formula & space group & case & method & remark & result \\
\hline
Ga-Zn-O in the amorphous phase (Ga:Zn at. ratio 2:1) & - & Ga atom (bonded to 4 O; to 5 O without the defect; 3.75 Å from the defect) at an O vacancy holding two H (charge 0; as two H on metals; the missing O was bonded to 2 Ga and 1 Zn; nearest metals Ga at 1.7 Å, Zn at 1.8 Å, Ga at 2.1 Å, Ga at 3.0 Å and Ga at 3.3 Å) & LAK on r2SCAN geometries & such values missed their lab check; a learned potential made the glass & C_Q (e²qQ/h) of ⁷¹Ga 18.6 MHz \\
the reaction SiH2I2* → SiHI2* + H* on Si-terminated tetragonal MoSi2(112) precovered with 6.5 Br per nm² & - & 1.24 nm² cell & harmonic transition-state theory on r2SCAN+rVV10//rev-vdW-DF2 & the same calculation in rev-vdW-DF2 missed its lab check on clean surfaces' barriers; the surface itself rearranges; the layer has a lower arrangement that the search missed; the layer rearranges into a higher form than its reference, and a lower one may exist & base-10 logarithm of the forward reaction rate constant in s⁻¹ at 200 °C -2.5; base-10 logarithm of the forward reaction rate constant in s⁻¹ at 300 °C 0.2; base-10 logarithm of the forward reaction rate constant in s⁻¹ at 400 °C 2.1 \\
4H-SiC & P6$_3$mc & C$_\text{i}$–Sc$_\text{Si}$ complex, k configuration on the Si sublattice, M(q = +1) = 0 μ_B, M(q = 0) = 1 μ_B & DD-r2SCAN & such values missed their lab check & reorganisation energy λ for q = +1, starting at the q = 0 equilibrium geometry 0.74 eV; Huang–Rhys factor S for relaxation in charge state +1 from the geometry of charge state 0 18; effective vibrational energy ħΩ of the charge +1 state along the +1/0 configuration coordinate 38 meV; reorganisation energy λ for q = 0, starting at the q = +1 equilibrium geometry 0.71 eV; Huang–Rhys factor S for relaxation in charge state 0 from the geometry of charge state +1 14; effective vibrational energy ħΩ of the charge 0 state along the +1/0 configuration coordinate 45 meV \\
HfZrO$_4$ & Cmmm & point defect Mn$_\text{i}$, atoms exchanged with reservoirs of the pure elements & HSE06 & a lower state may be missing; a hybrid suits this metal reservoir poorly; not checked against measurements & defect formation energy at the valence band maximum (q = 0) 3.53 eV; defect formation energy at the valence band maximum (q = -3) 18.73 eV \\
lone magnesium adatom on monolayer MoSe$_2$ & - & - & HSE06+D3(BJ)//r2SCAN+rVV10 & the same calculation in r2SCAN+rVV10 missed its lab check on metal adatoms & E$_b$ of the adatom relative to the free atom (negative = bound) -0.501 eV \\
monoclinic ZrO$_2$ & P2$_1$/c & Y$_\text{Zr}$–Cl$_\text{O}$ complex, charge -1, spin 1/2, on the O site with 3 Zr at a mean 2.09 Å, about C1 symmetry, nucleus: Zr with 7 O at 2.00 to 2.34 Å, 3.29 Å from the atom with the most spin & DD-PBE0 on HSE06 geometries & hardly checked against measurements for such a metal; much of the isotropic part may be the PAW potential's error; the isotropic part is numerically unsure by about 3 MHz; the orbital term is left out, and may be large; the isotropic part lacks core polarization & ⁹¹Zr Fermi contact term A$_{iso}$ 4.47 MHz \\
wurtzite GaN & P6$_3$mc & Cd$_\text{Ga}$–Cd$_\text{Ga}$ complex, charge -1, spin 1/2, about Cs symmetry, nucleus: Ga with 4 N at 1.90 to 1.96 Å, 3.09 Å from the atom with the most spin & r2SCAN on HSE06 geometries & - & ⁶⁹Ga quadrupole coupling constant -9.80 MHz; net unpaired spin inside the atomic Voronoi polyhedron -0.003 electrons \\
clean GaAs(110) & - & reaction PH3(g) → PH2* + H* (dissociative adsorption; PH2 goes to the In atom and H to the As atom) at two bonded surface atoms (bare In and bare As), 1.35 nm² cell & transition-state theory on ωB97M-V//r2SCAN+rVV10 & r2SCAN+rVV10 missed its lab check on barriers & log10 of the reaction rate per free site in s⁻¹ from the gas at 1 Torr and 400 °C -5.1; log10 of the reaction rate per free site in s⁻¹ from the gas at 1 Torr and 550 °C -3.6; log10 of the reaction rate per free site in s⁻¹ from the gas at 1 Torr and 700 °C -2.6 \\
dissociation of adsorbed (CH$_3$)$_3$CNH$_2$ into adsorbed CH$_3$C(CH$_2$)(CH$_3$)NH$_2$ and H on I-precovered Mo(110) (5.3 I atoms per nm²) & - & slab area 1.12 × 10⁻¹⁴ cm² per cell & harmonic transition-state theory on r2SCAN+rVV10//rev-vdW-DF2 & the same calculation in rev-vdW-DF2 missed its lab check on clean surfaces' barriers; any barrier to entering the layer is left out; may be too fast, as any rise to the separated fragments isn't counted & log10(reaction probability per collision from the gas) at 300 °C, site blocking by the layer ignored -5.4 \\
amorphous In-Zn oxide (In:Zn = 5:1) & - & O atom (neighbours In at 2.10 Å (which has 5 O), In at 2.18 Å (5 O), In at 2.33 Å (6 O)), defect-free, quenched sample 1, rearranged to a lower form, 1 eV broadening, energy scale calibrated to ZnO's measured peak & r2SCAN with a full core hole & such values missed their lab check; a learned potential made the glass & onset energy of the oxygen K-edge NEXAFS spectrum at the 0.25 Mb level 530.78 eV; normalized first moment of the O K-edge XAS spectrum over 528–548 eV 537.89 eV; 1st peak energy in O K-XANES (of 3 peaks) 532.3 eV; energy of the 2nd of 3 peaks in the O K-edge XANES 536.8 eV; O K-edge absorption peak energy (3rd of 3 peaks) 546.1 eV \\
Mo3Si & Pm-3n & V on Mo's site, rich limits set by the pure elements or spontaneous vacancies, ignoring other compounds & RPBE on r2SCAN geometries & not checked against measurements & V impurity formation energy in the Mo-rich limit, referenced to bulk V -0.51 eV; V impurity formation energy in the Si-rich limit, referenced to bulk V -0.92 eV \\
isolated N adatom on Nb(110) & - & - & r2SCAN+rVV10 & - & shortest interatomic distance to Nb at the equilibrium adsorption site (lowest in energy) 2.02 angstrom; elevation above the unadsorbed surface's outermost atom at the energetically lowest site 0.22 angstrom; Bader charge at the preferred adsorption site -1.65 e; absolute Hirshfeld spin moment of the adatom at its most stable site 0.00 μB \\